Formula, System, Functional, Remark, Result
gaseous NiCl2(OH2), name: aquadichloronickel, r2SCAN-D4//ωB97X-D3(BJ), "not checked against measurements; this method's vertical and adiabatic electronic energies are in an impossible order, so at least one is poor", first vertical ionization energy 9.76 eV; first adiabatic ionization energy 9.95 eV
gaseous Cu(MeCp)2, name: bis(methylcyclopentadienyl)copper, ωB97M-V//ωB97X-D3(BJ), not checked against measurements; spin-contaminated, first vertical ionization energy 6.96 eV